{"compound": "AlBN2", "space_group": "#156", "method": "QSGW", "computed lowest direct bandgap [eV]": 7.517}
{"compound": "PbSrBiSbO6", "space_group": "F-43m", "method": "DFT-r2SCAN", "computed lowest direct bandgap [eV]": 1.972}